DFT results

SnGe₅ [Imm2, no. 44] by WC (remark: doubtful: it includes the strain energy of another functional's geometry) -> ΔHf 0.02 eV atom⁻¹
In2AlAs2Sb [Imm2], Ge substituting for In (next to 4 As), 1 in 10 by PBE+D3(BJ) (remark: doubtful: it includes the strain energy of another functional's geometry) -> substitution energy E_sub 0.78 eV
Ir3Co7 [P3m1] by r²SCAN (remark: doubtful: it includes the strain energy of another functional's geometry) -> ΔHf 0.08 eV atom⁻¹
zinc-blende CdTe [F-43m], Al substituting for Cd, 1 in 16 by r²SCAN -> calculated largest gap near EF 1.112 eV, calculated HOMO-LUMO gap 0.000 eV [experiment: undoped CdTe (sphalerite, F-43m): band gap 1.5 eV (at Γ)]
In₂GaSb₃(11-20) [P3m1, no. 156], 9.0 Å thick film by GGA-PBEsol -> average distance from each atom to its closest neighbor 2.729 angstrom, slab thickness between the outermost nuclei 7.625 angstrom, smallest interatomic separation 2.637 angstrom
zinc metastannate [C2/m, no. 12] by SevenNet-l3i5 (machine-learned potential) -> mean atomic volume 14.3 Å3/atom
Hf₃ZrAl₁₂ [Amm2, no. 38] by GGA-PBEsol (remark: doubtful: it relaxed to a cell whose proportions differ from the given one's by over 8%) -> average DOS within approximately ±0.4 eV of the Fermi level 0.296 states/eV per atom, energy relative to the composition-weighted average of ZrAl₃ and HfAl₃ in their Fmmm forms -0.012 meV atom⁻¹
Hf₃CN₂(10-10) [P-3m1, no. 164], 5.6 Å thick film by GGA-PBE -> E_vac − EF 3.87 eV
Sr₃AsBr₃ [Pm-3m, no. 221] by WC -> CBM effective mass 0.39 m_e
ZrTiSi2 [Pmc21], (010) surface, 15.5 Å film by GGA-PBE -> E_vac − EF 3.73 eV
Cu₃Ni [Pm-3m, no. 221] by MACE-MPA-0 (machine-learned potential) -> bulk modulus 139 GPa
Ge2CSi3N8 [Pm] by GGA-PBEsol -> harmonic mean of the directional hole effective masses 1.169 m_e
Ti₂Ni₂AlSb [R3m, no. 160], Y_Ti center (site 1 of 2), 1 out of 8 by GGA-PBEsol -> substitution energy E_sub 0.61 eV
W₂S₃Se [P-6m2, no. 187], Ta_W center (site 3 of 3), Ta doping level: 25% by GGA-PBE (remark: doubtful) -> total spin magnetic moment of the cell 0.138 Bohr magnetons, largest local spin magnetic moment μ_spin 0.046 Bohr magnetons
TiMoS₃Se [P3m1, no. 156], Bi_Ti center, 1 out of 4 by r²SCAN+rVV10 -> average DOS within approximately ±0.4 eV of the Fermi level 0.260 states/eV per atom
Pt₂CdSn(11-20) [P-6m2, no. 187], 8.3 Å thick film by GGA-PBE -> average distance from each atom to its closest neighbor 2.709 angstrom, slab thickness between the outermost nuclei 6.160 angstrom, smallest interatomic separation 2.677 angstrom
MnP-type platinum monogermanide [Pnma, no. 62] by r²SCAN+rVV10 -> average DOS within approximately ±0.2 eV of the Fermi level 0.235 states/eV per atom
Hf₃ZrS₈ [P2/m, no. 10], freestanding sheet, number of layers: 2 by PET-MAD-S 1.6+D3(BJ) (machine-learned potential) -> cleaving energy 0.35 J/m²
NaNbO3 [R3c], (11-20) surface, 10.8 Å film by LDA -> surface energy per unit area 1.16 J/m²
hexagonal close-packed strontium(10-10), 10.9 Å thick film by GGA-PBEsol -> average DOS within approximately ±0.2 eV of the Fermi level 1.400 states/eV per atom
CoNiAl₂ [P2/m, no. 10], Pd_Ni center, 1 out of 8 by GGA-PBEsol -> a-axis lattice constant 4.174 angstrom, unit-cell parameter b 2.701 angstrom, lattice constant c 4.684 angstrom, ⟨d⟩ from the doped site to its 12 NNs 2.640 angstrom, atomic volume change ΔΩ/Ω0 1.300 %
CdZnS2, (11-20) film, about 8 Å thick (on the ordered crystal's own axes), with Se for the outermost S by GGA-PBEsol -> CBM depth below vacuum 3.91 eV
Ti2CuAl [Pmmm], neutral Cu vacancy, 32-atom cell by WC -> average DOS within approximately ±0.4 eV of the Fermi level 0.981 states/eV per atom
NaLi₅CdBr₈ [Immm, no. 71] by PBE+D3(BJ) (remark: doubtful: it includes the strain energy of another functional's geometry) -> energy relative to the composition-weighted average of Na₆CdBr₈ and Li₆CdBr₈ in their Fm-3m forms 7.484 meV atom⁻¹
Cd₄Se₃S [P-43m, no. 215] by PBE0@PBE -> calculated band gap 2.22 eV
InAl₂PAs₂(100) [Imm2, no. 44], 6.1 Å thick film by GGA-PBE -> ionisation energy 5.29 eV
strontium hexaboride(110) [Pm-3m, no. 221], 14.8 Å thick film by SCAN (remark: doubtful: it includes the strain energy of another functional's geometry) -> surface energy per unit area 3.09 J/m²
Ti₂N₂ClBr, freestanding sheet by HSE (remark: doubtful) -> CBM depth below vacuum 5.28 eV
Ta₃Mo₂(010) [Fmmm, no. 69], 4.6 Å thick film by r²SCAN+rVV10 (remark: doubtful: it includes the strain energy of another functional's geometry) -> surface energy per unit area 3.01 J/m²
MoSiC2 [P3m1], As substituting for C (next to 4 Mo), 1 in 16 by LDA -> average DOS within approximately ±0.4 eV of the Fermi level 0.387 states/eV per atom
β-germanium nitride(0001), 7.8 Å thick film by HSE06@PBE -> ionisation energy 6.80 eV
In₂Ga₃AlN₆ [P1, no. 1], Sn_In center (site 1 of 2), 1 out of 4 by GGA-PBEsol -> a-axis lattice constant 3.278 angstrom, unit-cell parameter b 5.314 angstrom, lattice constant c 8.809 angstrom, ⟨d⟩ from the doped site to its 4 NNs 2.094 angstrom, atomic volume change ΔΩ/Ω0 0.990 %